First-principles data

PBEsol run on Ge3Si2 (C2/c), neutral Ge vacancy (site 3 of 3), 50-atom cell finished: calculated ε(lowest unoccupied) − ε(highest occupied) = 0.000 eV
r2SCAN run on zinc-blende HgSe, Cr atom occupying a Hg lattice site (CrHg), 1 out of 16 finished: calculated ε(lowest unoccupied) − ε(highest occupied) = 0.000 eV
PBEsol run on ordered Hg0.625Zn0.375Te (P1) finished: calculated ε(lowest unoccupied) − ε(highest occupied) = 0.000 eV
r2SCAN run on In6AlP6Sb (R3m), neutral P vacancy (site 4 of 6), 42-atom cell finished: calculated ε(lowest unoccupied) − ε(highest occupied) = 0.000 eV